When Al1 Mn1 O5 P1 in P21/c is calculated with r2SCAN+U, the vibrational free energy at 50 K is 91 meV atom⁻¹, the vibrational free energy at 100 K is 89 meV atom⁻¹, the vibrational free energy at 200 K is 82 meV atom⁻¹, the vibrational free energy at 298 K is 68 meV atom⁻¹, the vibrational free energy at 600 K is -5 meV atom⁻¹ and the vibrational free energy at 1000 K is -153 meV atom⁻¹.
We ran r2SCAN on Mg2 O6 Sc1 Ta1 in R3 and found that its vibrational free energy at 50 K is 71 meV atom⁻¹, its vibrational free energy at 100 K is 70 meV atom⁻¹, its vibrational free energy at 200 K is 64 meV atom⁻¹, its vibrational free energy at 298 K is 51 meV atom⁻¹, its vibrational free energy at 600 K is -26 meV atom⁻¹ and its vibrational free energy at 1000 K is -182 meV atom⁻¹.
We ran r2SCAN on ZnGaAlS4 in I-4 and found that its vibrational free energy at 50 K is 46 meV atom⁻¹, its vibrational free energy at 100 K is 43 meV atom⁻¹, its vibrational free energy at 200 K is 30 meV atom⁻¹, its vibrational free energy at 298 K is 7 meV atom⁻¹, its vibrational free energy at 600 K is -103 meV atom⁻¹ and its vibrational free energy at 1000 K is -306 meV atom⁻¹.
When Mg2 O4 V1 in I41/amd is calculated with r2SCAN+U, the vibrational free energy at 50 K is 75 meV atom⁻¹, the vibrational free energy at 100 K is 74 meV atom⁻¹, the vibrational free energy at 200 K is 69 meV atom⁻¹, the vibrational free energy at 298 K is 57 meV atom⁻¹, the vibrational free energy at 600 K is -15 meV atom⁻¹ and the vibrational free energy at 1000 K is -164 meV atom⁻¹.
We ran r2SCAN on langasite-type Ca3Al3TaSi2O14 and found that its vibrational free energy at 50 K is 82 meV atom⁻¹, its vibrational free energy at 100 K is 81 meV atom⁻¹, its vibrational free energy at 200 K is 73 meV atom⁻¹, its vibrational free energy at 298 K is 59 meV atom⁻¹, its vibrational free energy at 600 K is -17 meV atom⁻¹ and its vibrational free energy at 1000 K is -170 meV atom⁻¹.
We ran r2SCAN+U on Ag1 Cr1 F6 Zn1 in P-31c and found that its vibrational free energy at 50 K is 49 meV atom⁻¹, its vibrational free energy at 100 K is 46 meV atom⁻¹, its vibrational free energy at 200 K is 32 meV atom⁻¹, its vibrational free energy at 298 K is 8 meV atom⁻¹, its vibrational free energy at 600 K is -102 meV atom⁻¹ and its vibrational free energy at 1000 K is -306 meV atom⁻¹.
We ran r2SCAN+U on Ca3 Mn1 Ni1 O6 in R-3c and found that its vibrational free energy at 50 K is 62 meV atom⁻¹, its vibrational free energy at 100 K is 61 meV atom⁻¹, its vibrational free energy at 200 K is 53 meV atom⁻¹, its vibrational free energy at 298 K is 37 meV atom⁻¹, its vibrational free energy at 600 K is -48 meV atom⁻¹ and its vibrational free energy at 1000 K is -217 meV atom⁻¹.
When Br4 I3 Nb3 Se1 in P3m1 is calculated with r2SCAN+rVV10, the vibrational free energy at 50 K is 26 meV atom⁻¹, the vibrational free energy at 100 K is 21 meV atom⁻¹, the vibrational free energy at 200 K is -2 meV atom⁻¹, the vibrational free energy at 298 K is -36 meV atom⁻¹, the vibrational free energy at 600 K is -184 meV atom⁻¹ and the vibrational free energy at 1000 K is -439 meV atom⁻¹.
We ran r2SCAN on Ba1 Cu1 O6 Te1 in P312 and found that its vibrational free energy at 50 K is 66 meV atom⁻¹, its vibrational free energy at 100 K is 64 meV atom⁻¹, its vibrational free energy at 200 K is 53 meV atom⁻¹, its vibrational free energy at 298 K is 35 meV atom⁻¹, its vibrational free energy at 600 K is -56 meV atom⁻¹ and its vibrational free energy at 1000 K is -231 meV atom⁻¹.
We ran r2SCAN+rVV10 on NaCl-type MnTe and found that its vibrational free energy at 50 K is 18 meV atom⁻¹, its vibrational free energy at 100 K is 12 meV atom⁻¹, its vibrational free energy at 200 K is -17 meV atom⁻¹, its vibrational free energy at 298 K is -57 meV atom⁻¹, its vibrational free energy at 600 K is -224 meV atom⁻¹ and its vibrational free energy at 1000 K is -507 meV atom⁻¹.
We ran r2SCAN+rVV10 on Al1 B4 H20 N1 in Fddd and found that its vibrational free energy at 50 K is 226 meV atom⁻¹, its vibrational free energy at 100 K is 225 meV atom⁻¹, its vibrational free energy at 200 K is 220 meV atom⁻¹, its vibrational free energy at 298 K is 212 meV atom⁻¹, its vibrational free energy at 600 K is 169 meV atom⁻¹ and its vibrational free energy at 1000 K is 78 meV atom⁻¹.
We ran r2SCAN on scrutinyite (PbO2) and found that its vibrational free energy at 50 K is 56 meV atom⁻¹, its vibrational free energy at 100 K is 53 meV atom⁻¹, its vibrational free energy at 200 K is 40 meV atom⁻¹, its vibrational free energy at 298 K is 19 meV atom⁻¹, its vibrational free energy at 600 K is -83 meV atom⁻¹ and its vibrational free energy at 1000 K is -274 meV atom⁻¹.